Tl2Cu2SiTe4 (Ibam) by r²SCAN+rVV10 -> magnetic moment 0.00 μB/atom